Task: estimate the r2SCAN, against HSE06's band edges result for interstitial C in La3YO6 (space group R-3).
Answer: defect's donor level, below the conduction-band bottom 2.26 eV, defect's acceptor level, above the valence-band top 3.87 eV and defect's deepest level, from the nearer band edge 2.51 eV

Q: What does r2SCAN, against HSE06's band edges give for Cu_i in SnBi12O20 (space group I23)?
A: The defect's donor level, below the conduction-band bottom is 0.52 eV, the defect's deepest level, from the nearer band edge is 1.36 eV and the defect's acceptor level, above the valence-band top is 3.00 eV.

Task: estimate the r2SCAN+rVV10, against HSE06's band edges result for Be_C in C6H12O (space group Pc).
Answer: defect's donor level, below the conduction-band bottom 6.81 eV, defect's acceptor level, above the valence-band top 6.22 eV, defect's deepest level, from the nearer band edge 0.94 eV, peak of the defect's emission 4.76 eV and defect's classical barrier to capture 4.93 eV

Task: estimate the a hydrogen-like model (on r2SCAN's band mass) result for Sc_Pd in tetragonal PdS (remark: a hydrogen-like estimate).
Answer: defect's donor level, below the conduction-band bottom 0.02 eV and defect's deepest level, from the nearer band edge 0.02 eV

Task: estimate the r2SCAN, against HSE06's band edges result for Pb_Bi in koechlinite (MoBi2O6).
Answer: defect's donor level, below the conduction-band bottom 2.12 eV, defect's deepest level, from the nearer band edge 1.08 eV and dopant acceptor level above the valence-band top 1.08 eV

Q: What does r2SCAN, against HSE06's band edges give for Tl_Sn in SnAl4O7 (space group Pmn21)?
A: The defect's donor level, below the conduction-band bottom is 4.47 eV, the defect's acceptor level, above the valence-band top is 0.95 eV and the defect's deepest level, from the nearer band edge is 0.95 eV.

Q: What does r2SCAN, against HSE06's band edges give for N_i in Bi2O6S (space group C2/c)?
A: The defect's donor level, below the conduction-band bottom is 2.38 eV, the defect's acceptor level, above the valence-band top is 1.71 eV and the defect's deepest level, from the nearer band edge is 1.71 eV.

Q: What does r2SCAN, against HSE06's band edges give for Ni_i in Ga6Sr5O14 (space group P21/c)?
A: The defect's donor level, below the conduction-band bottom is 1.48 eV and the defect's deepest level, from the nearer band edge is 2.06 eV.

Q: What does r2SCAN, against HSE06's band edges give for interstitial Ir in Sc3IrO6 (space group R-3)?
A: The defect's donor level, below the conduction-band bottom is 3.01 eV, the defect's acceptor level, above the valence-band top is 1.46 eV and the defect's deepest level, from the nearer band edge is 1.46 eV.

Task: estimate the a hydrogen-like model (on r2SCAN's band mass) result for Li_i in pyrochlore Ta2Cd2O7 (remark: a hydrogen-like estimate).
Answer: defect's donor level, below the conduction-band bottom 0.00 eV and defect's deepest level, from the nearer band edge 0.00 eV

Task: estimate the r2SCAN, against HSE06's band edges result for Mg on In's site in In4Sn3O12 (space group P-1).
Answer: defect's donor level, below the conduction-band bottom 1.47 eV, defect's acceptor level, above the valence-band top 1.29 eV and defect's deepest level, from the nearer band edge 1.29 eV

Task: estimate the r2SCAN, against HSE06's band edges result for Na_Sr in n = 3 Ruddlesden–Popper Ti3Sr4O10.
Answer: defect's donor level, below the conduction-band bottom 2.78 eV, defect's deepest level, from the nearer band edge 0.58 eV, defect's acceptor level, above the valence-band top 0.58 eV, defect's classical barrier to capture 0.72 eV and peak energy of the acceptor's emission 1.79 eV

Task: estimate the a hydrogen-like model (on r2SCAN's band mass) result for interstitial Na in monoclinic Lu2O3 (space group C2/m) (remark: a hydrogen-like estimate).
Answer: defect's donor level, below the conduction-band bottom 0.03 eV and defect's deepest level, from the nearer band edge 0.03 eV

Q: What does r2SCAN, against HSE06's band edges give for Al_Zn in Zn3TeS2 (space group Cc)?
A: The defect's donor level, below the conduction-band bottom is 0.07 eV, the defect's acceptor level, above the valence-band top is 2.51 eV and the defect's deepest level, from the nearer band edge is 0.07 eV.

Q: What does r2SCAN+rVV10, against HSE06's band edges give for Sn_Sc in Sc2GeSe4 (space group Fd-3m)?
A: The defect's donor level, below the conduction-band bottom is 1.16 eV, the defect's acceptor level, above the valence-band top is 0.09 eV and the defect's deepest level, from the nearer band edge is 0.09 eV.

Task: estimate the a hydrogen-like model (on r2SCAN's band mass) result for Be_i in Cd2OSe (space group I-42d) (remark: a hydrogen-like estimate).
Answer: defect's donor level, below the conduction-band bottom 0.01 eV and defect's deepest level, from the nearer band edge 0.03 eV

Q: What does r2SCAN, against HSE06's band edges give for O_i in AlSiCN (space group P3m1)?
A: The defect's donor level, below the conduction-band bottom is 3.56 eV, the defect's acceptor level, above the valence-band top is 2.89 eV and the defect's deepest level, from the nearer band edge is 1.52 eV.

Q: What does r2SCAN, against HSE06's band edges give for C_S in 15R-ZnS?
A: The defect's donor level, below the conduction-band bottom is 2.95 eV, the defect's acceptor level, above the valence-band top is 1.03 eV and the defect's deepest level, from the nearer band edge is 1.41 eV.

Task: estimate the r2SCAN, against HSE06's band edges result for Mn on In's site in In2TiO5 (space group Pnma).
Answer: defect's donor level, below the conduction-band bottom 1.48 eV, defect's acceptor level, above the valence-band top 2.96 eV and defect's deepest level, from the nearer band edge 1.48 eV

Task: estimate the r2SCAN, against HSE06's band edges result for C_i in Ca2SrO3 (space group P-3m1).
Answer: defect's donor level, below the conduction-band bottom 2.52 eV, defect's acceptor level, above the valence-band top 3.70 eV and defect's deepest level, from the nearer band edge 2.48 eV

Q: What does r2SCAN, against HSE06's band edges give for Mn_Sc in Ti2Sc2O7 (space group C2/m)?
A: The defect's donor level, below the conduction-band bottom is 2.99 eV, the defect's acceptor level, above the valence-band top is 3.05 eV and the defect's deepest level, from the nearer band edge is 2.44 eV.

Q: What does a hydrogen-like model (on r2SCAN+rVV10's band mass) give for Ag_i in Sb2AsS2 (space group C2/m) (remark: a hydrogen-like estimate)?
A: The defect's donor level, below the conduction-band bottom is 0.00 eV and the defect's deepest level, from the nearer band edge is 0.00 eV.

Task: estimate the a hydrogen-like model (on r2SCAN+rVV10's band mass) result for Zn_i in ordered Mg0.5Hg0.5Se0.5S0.5 (space group R3m) (remark: a hydrogen-like estimate).
Answer: defect's donor level, below the conduction-band bottom 0.01 eV and defect's deepest level, from the nearer band edge 0.04 eV

Task: estimate the r2SCAN, against HSE06's band edges result for Zn_i in CuAg2PS4 (space group I-4).
Answer: defect's donor level, below the conduction-band bottom 1.10 eV and defect's deepest level, from the nearer band edge 1.10 eV